Simulation summary

| Formula | Symmetry | Case | Theory | Remark | Result |
|---|---|---|---|---|---|
| C2H6 adsorbed on the Ir(111) surface | - | - | optB88-vdW//rev-vdW-DF2 | the same calculation in rev-vdW-DF2 missed its lab check on binding energies | harmonic free energy of adsorption at 10 Pa and 200 °C 0.64 eV; harmonic free energy of adsorption at 10 Pa and 300 °C 0.83 eV; harmonic free energy of adsorption at 10 Pa and 400 °C 1.02 eV |
| H/Ru(0001) (1 ML, fcc hollow) | - | N atom (in C7H20NSi, which has no bond to the surface; bonded to H, 2 C and Si) of reacted SiMe3(NEt2) (turned into C7H20NSi (with H from the slab, with no bond to the surface)), adsorbed at an areal density of 0.99/nm² | r2SCAN on r2SCAN+rVV10 geometries | other products may be lower; the hole is probably overscreened in this small cell; a charge-transfer final state, so the main line may lie higher | atoms-in-molecules (AIM) charge on N with the core vacancy present and its charge counted -1.32 e; Bader electron gain ΔN of the adsorbate in response to core ionization (overestimates the transferred charge) 0.46 |
| hydroxylated hexagonal La2O3(0001), with 10.0 OH per nm² | - | reaction O-H* + Hf(NEtMe)4 → O-Hf(NEtMe)3* + HNEtMe (first ligand exchange), 1.20 nm² cell | rev-vdW-DF2//r2SCAN+rVV10 | not checked against measurements | adsorption energy of the reactant before it reacts (negative values mean binding) -1.51 eV; ΔE_rxn from the separated reactants to the separated products -2.05 eV; overall reaction energy at the best site found, separated reactants to separated products -2.24 eV; E_rxn with the gaseous product still adsorbed, relative to the separated reactants -2.39 eV; energy needed to release the adsorbed product into the gas phase 0.34 eV |
| unsupported (011) nanosheet comprising 8 cationic layers of orthorhombic Pca21-Hf0.5Zr0.5O2 | - | spontaneous polarization along c, Hf and Zr on alternating atomic planes, positive surface decorated with Cl⁻ and negative surface with H⁺, each at 1 per 37 Å² | LDA on r2SCAN+rVV10 geometries | not checked against measurements; sensitive to the arrangement of H | vacuum level of the positively polarized surface relative to the negatively polarized surface 2.42 eV |
| amorphous InGaZnO4 of low density (5.24 g/cm³) | - | Ga atom (bonded to 4 O; 3.05 Å from the defect) at an O vacancy (charge +2; the missing O was bonded to 2 Ga and 1 Zn; nearest metals Zn at 2.8 Å, Ga at 3.0 Å, Ga at 3.1 Å, Ga at 3.1 Å and Zn at 3.1 Å) | HSE06 on r2SCAN geometries | such values missed their lab check; a learned potential made the glass; includes a lasting rearrangement of the glass | C_Q (e²qQ/h) of ⁷¹Ga -22.1 MHz |
| gas-phase reaction Hf(MeCp)Et3 → Hf(MeCp)HEt2 + C2H4 | - | - | transition-state theory on ωB97M-V | not checked against measurements; the saddle lies below the separated products | log10 k_uni (s⁻¹) in the high-pressure limit at 200 °C -0.7; log10 k_uni (s⁻¹) in the high-pressure limit at 300 °C 1.5; log10 k_uni (s⁻¹) in the high-pressure limit at 400 °C 3.2 |
| wurtzite GaN with Zn on 33.3% of the cation sites and Nb on 16.7% of the cation sites | - | stress-free, one quasi-random Ga24Zn16Nb8N48 cell | r2SCAN+rVV10 | this method missed its lab check | electronic dielectric constant in the basal plane 6.64; optical dielectric constant along the c-axis 7.02 |
| gas-phase dissociative ionization e⁻ + BHMe2 → BMe2 + H⁺ + 2 e⁻ | - | - | r2SCAN-D4//ωB97X-D3(BJ) | not checked against measurements | thermochemical reaction threshold ΔE(0 K) 17.79 eV |
| amorphous SiO2 with 4.1 OH per nm² | - | reaction O-[C5H15N2Si]* + HfCl4 → O-HfCl3* + [C5H15N2Si]Cl at a full inhibitor layer of tris(dimethylamino)(methyl)silane (bound by SiMe(NMe2)3 + H* → SiC5H15N2* + C2H7N; 1.4 per nm²), 1.45 nm² cell, gas at 10 Pa | transition-state theory on r2SCAN+rVV10 | not checked against measurements; an unconfirmed saddle; one patch of a glass that a learned potential made; other bonds change too; the slab has a lower form; with estimated vibrations | log10 of the attempt frequency for reaction from the adsorbed state in s⁻¹ at 250 °C 13.1; log10[k(250 °C)/s⁻¹] for the adsorbed precursor state reacting -1.7 |
| InSb | F-43m | substitutional Se on the Sb site at the (111) intrinsic stacking fault, q = +1 | r2SCAN (VASP) | not checked against measurements; uncertain by about 0.005 eV from the potential step across the fault | dopant segregation energy at the site closest to the fault plane, taken from the side of the polar fault with the lower dopant energy, negative values meaning segregation is favored -0.017 eV |
| O in place of one Nb atom 2.2 Å below the Nb(110) surface | - | O relaxes off the site | BEEF-vdW on rescaled rev-vdW-DF2 geometries | the same calculation in rev-vdW-DF2 missed its lab check on pure metals; metastable, as a structure with a displaced host atom lies lower | E_f(O_Nb) referenced to H2O(g) − H2(g) and solid Nb 0.86 eV; segregation energy ΔE_seg referenced to a like site 4.6 Å beneath the surface (negative values favour this site) 0.28 eV |
| I⁺ fragment ion production via e⁻ + SiCl3I → SiCl3 + I⁺ + 2e⁻ in the gas phase | - | - | PBE0-D3(BJ)//ωB97X-D3(BJ) | not checked against measurements | thermochemical reaction threshold ΔE(0 K) 13.41 eV |